{"formula": "germanium diselenide", "sg": "P-3m1", "xc": "DFT (LDA)", "remark": "doubtful", "⟨vF⟩ [10⁵ m/s]": 3.466}
{"formula": "MgNaP", "sg": "P4/nmm", "xc": "PET-MAD-S 1.6 (machine-learned potential)", "single-crystal elastic constant C44 [GPa]": 41.63, "Poisson's ratio (Voigt–Reuss–Hill average)": 0.157, "longitudinal sound velocity vl (polycrystalline) [km/s]": 6.702, "transverse sound velocity vt of the polycrystalline aggregate [km/s]": 4.275, "Debye characteristic temperature from elastic data [K]": 505.2}